Pt2 Si1 (I4/mmm), free-standing [100] nanowire (d = 0.63 nm), 8-atom Pt5Si3 repeat unit
functional: PBEsol on rescaled r2SCAN geometries
remark: not checked against measurements; partly reconstructed from the ideal cut
energy per atom relative to the bulk crystal at 0 K (excess atoms referenced to diamond-structure Si): 1.098 eV per atom
excess energy normalized by nominal surface area (T = 0 K, extra atoms referred to diamond-phase Si): 1.81 J m-2

Ni (Fm-3m), unsupported (111) film with a thickness of 0.8 nm, made, number of atomic layers N = 4
functional: RPBE on rescaled PBEsol geometries
remark: not checked against measurements
excess energy with respect to bulk at 0 K: 0.286 eV per atom
surface excess energy based on nominal area at 0 K: 1.68 J m-2

Al3 Os2 (I4/mmm), free-standing [100] nanowire (d = 0.63 nm), 7-atom Al4Os3 repeat unit
functional: r2SCAN meta-GGA
remark: not checked against measurements; magnetic here, unlike the bulk, perhaps spuriously
excess energy with respect to bulk at 0 K with metallic osmium as the reference for surplus atoms: 1.620 eV per atom
0 K surface excess energy per nominal area with a metallic Os reservoir for off-stoichiometric atoms: 2.97 J m-2